formula  space group  functional  result
Ge2HfO8Zr  I-4  PBEsol  density 7.242 g/cm³; mean distance to the nearest neighbour 1.849 Å; lattice constant a 4.870 Å; lattice constant c 10.50 Å; mean distance from Hf to its 8 nearest neighbours 2.186 Å; mean distance from Zr to its 8 nearest neighbours 2.192 Å
Ge2SSe  Pm  rVV10  density 4.545 g/cm³; mean distance to the nearest neighbour 2.581 Å; mean distance from S to its 3 nearest neighbours 2.558 Å; mean distance from Se to its 3 nearest neighbours 2.707 Å